First-principles data

| Compound | System | Functional | Remark | Minimum energy thermochemically required for the reaction at 0 K [eV] |
|---|---|---|---|---|
| gas-phase DEA reaction Hf(GeH₃)Cl₃ + e⁻ → Hf(GeH₃)Cl₂ + Cl⁻ | - | PBE0-D3(BJ)//ωB97X-D3(BJ) | not checked against measurements | 1.86 |
| ion-pair production in the gas phase (e + CrO₂Br → CrO₂⁺ + Br⁻ + e) | - | B2GP-PLYP-D3(BJ)//ωB97X-D3(BJ) | not checked against measurements; spin-contaminated | 8.96 |
| dissociative electron attachment to gas-phase C₂F₃I yielding CFICF⁻ + F | parent molecule: trifluoroiodoethylene | B2GP-PLYP-D3(BJ)//ωB97X-D3(BJ) | not checked against measurements | 2.69 |
| the gas-phase dissociative electron attachment e⁻ + RuMeCl2 → RuCl2⁻ + CH3 | - | CCSD(T)//ωB97X-D3(BJ) | not checked against measurements | -0.74 |
| gas-phase electron-impact dissociative ionization e + WOCl₄ → WOCl₃⁺ + Cl + 2e | - | PBE0-D3(BJ)//ωB97X-D3(BJ) | not checked against measurements | 10.93 |
| gas-phase ion-pair formation e⁻ + BiPh2 → BiPh⁺ + Ph⁻ + e⁻ | - | PBE0-D3(BJ)//ωB97X-D3(BJ) | not checked against measurements | 8.52 |
| the gas-phase dissociative ionization e⁻ + ZrCl2(NMe2) → ZrCl2 + NMe2⁺ + 2 e⁻ | - | CCSD(T)//ωB97X-D3(BJ) | not checked against measurements; a ground state's spin is unsure; the ion is taken intact, though it has a lower isomer | 13.21 |
| the gas-phase dissociative ionization e⁻ + GeHCl → GeH + Cl⁺ + 2 e⁻ | - | PBE0-D3(BJ)//ωB97X-D3(BJ) | not checked against measurements | 17.01 |
| electron-impact fragmentation of FeI₂(CO) gas into the anion FeI₂⁻ and the cation CO⁺ | - | r2SCAN-D4//ωB97X-D3(BJ) | not checked against measurements | 12.36 |
| reaction FSO₃H(g) + e⁻ → SO₂F⁺(g) + OH(g) + 2e⁻ | parent molecule: fluorosulfonic acid | ωB97M-V//ωB97X-D3(BJ) | not checked against measurements | 14.54 |
| gas-phase dissociative electron attachment e⁻ + GeMe3(OMe) → GeMe2(OMe)⁻ + CH3 | - | r2SCAN-D4//ωB97X-D3(BJ) | not checked against measurements | 1.67 |
| gas-phase DEA reaction SnFBr + e⁻ → SnF + Br⁻ | - | CCSD(T)//ωB97X-D3(BJ) | not checked against measurements | 0.18 |
| process CuCl(g) + e⁻ → Cu(g) + Cl⁺(g) + 2e⁻ | - | CCSD(T)//ωB97X-D3(BJ) | not checked against measurements | 16.64 |
| gas-phase dissociative electron attachment e⁻ + Cu(OtBu) → Cu⁻ + OtBu | - | PBE0-D3(BJ)//ωB97X-D3(BJ) | not checked against measurements | 1.33 |
| gas-phase dissociative ionization e⁻ + InH2(NMe2) → InH2 + NMe2⁺ + 2 e⁻ | - | PBE0-D3(BJ)//ωB97X-D3(BJ) | not checked against measurements; a ground state's spin is unsure; the ion is taken intact, though it has a lower isomer | 11.25 |
| gas-phase reaction e + VOF → VF + O⁺ + 2e | - | CCSD(T)//ωB97X-D3(BJ) | not checked against measurements; a large triples correction | 20.17 |
| gas-phase DEA reaction WOI₂ + e⁻ → WOI + I⁻ | - | CCSD(T)//ωB97X-D3(BJ) | not checked against measurements; some of this molecule's thresholds have a large triples correction | 0.35 |
| gas-phase DEA reaction ZrHCl₃ + e⁻ → ZrHCl₂ + Cl⁻ | - | PBE0-D3(BJ)//ωB97X-D3(BJ) | not checked against measurements | 1.54 |
| the gas-phase dissociative ionization e⁻ + CH2FCF3 → CF3CHF⁺ + H + 2 e⁻ | parent molecule: 1,1,1,2-tetrafluoroethane | PBE0-D3(BJ)//ωB97X-D3(BJ) | - | 13.83 |
| gas-phase ion-pair formation e⁻ + Pt(CO)2(SMe2) → Pt(CO)2⁻ + Me2S⁺ + e⁻ | - | B2GP-PLYP-D3(BJ)//ωB97X-D3(BJ) | not checked against measurements | 8.49 |
| gas-phase dissociative electron attachment e⁻ + IrCp(PF3) → Ir(PF3) + Cp⁻ | - | B2GP-PLYP-D3(BJ)//ωB97X-D3(BJ) | not checked against measurements; a ground state's spin is unsure | 1.48 |
| gas-phase reaction e + TeO₂(OH)₂ → TeO(OH)₂ + O⁺ + 2e | - | ωB97M-V//ωB97X-D3(BJ) | not checked against measurements | 15.80 |
| gas-phase dissociative electron attachment e⁻ + Sc(OMe)3 → Sc(OMe)2 + OCH3⁻ | - | B2GP-PLYP-D3(BJ)//ωB97X-D3(BJ) | not checked against measurements | 3.42 |
| the gas-phase dissociative electron attachment e⁻ + GeCl3(OiPr) → GeCl2(OiPr) + Cl⁻ | - | PBE0-D3(BJ)//ωB97X-D3(BJ) | not checked against measurements | 0.28 |
| gas-phase dissociative electron attachment e⁻ + MeCH=NH → CH3CHN⁻ + H | parent molecule: ethanimine | r2SCAN-D4//ωB97X-D3(BJ) | not checked against measurements | 3.09 |
| gas-phase DEA reaction InHBr₂ + e⁻ → InBr₂ + H⁻ | - | CCSD(T)//ωB97X-D3(BJ) | not checked against measurements | 2.08 |
| gas-phase DEA reaction IrOBr₃ + e⁻ → IrBr₃ + O⁻ | - | PBE0-D3(BJ)//ωB97X-D3(BJ) | not checked against measurements | 2.54 |
| gas-phase dissociative electron attachment e⁻ + Si(nPr)F3 → Si(nPr)F2⁻ + F | - | r2SCAN-D4//ωB97X-D3(BJ) | not checked against measurements | 5.45 |
| gas-phase electron-impact dissociative ionization e + MoCl₄I → MoCl₄⁺ + I + 2e | - | r2SCAN-D4//ωB97X-D3(BJ) | not checked against measurements | 9.45 |
| gas-phase dissociative ionization e⁻ + tBuCOOH → (CH3)3CCO⁺ + OH + 2 e⁻ | parent molecule: pivalic acid | r2SCAN-D4//ωB97X-D3(BJ) | - | 10.99 |
| gas-phase dissociative electron attachment e⁻ + SnMe3(OAc) → SnMe2(OAc)⁻ (rearranged) + CH3 | - | r2SCAN-D4//ωB97X-D3(BJ) | not checked against measurements | 0.56 |
| gas-phase dissociative ionization e⁻ + Zn(OEt) → Zn⁺ + OEt + 2 e⁻ | - | CCSD(T)//ωB97X-D3(BJ) | not checked against measurements; a structure keeps a stray imaginary mode | 10.68 |